DFT results

According to r2SCAN, wurtzite GaN (No. 186) (ε_biax = +1% in the (112̄0) plane) has a strain perpendicular to the (112̄0) plane of -0.594 %.
At the HSE06 level, ordered Ba₀.₂₅Sr₀.₇₅Si₂ (No. 155) (remark: doubtful: it includes the strain energy of another functional's geometry) shows a mixing enthalpy with respect to P4332 BaSi₂ and P4332 SrSi₂ of 2.185 meV per atom.
At the PET-OMAD-S (machine-learned potential) level, Al₂GaAs₃ (No. 119) (ε_biax = -2.4% in the (110) plane) shows an isotropic average of the lattice thermal conductivity tensor at room temperature of 32.16 W/mK, a κ_L (⊥ c, 300 K) of 35.02 W/mK and a direction-averaged lattice contribution to the thermal conductivity at room temperature with every element isotopically pure of 32.45 W/mK.
According to PET-OMat-S (machine-learned potential), Ir₂WTiY (No. 119) has a C44 of 45.83 GPa, a VRH Poisson's ratio of 0.355, a polycrystalline longitudinal elastic wave velocity v_l of 4.449 km/s, a transverse elastic wave velocity in the polycrystal of 2.110 km/s and an elastic Debye temperature θ_D of 262.3 K.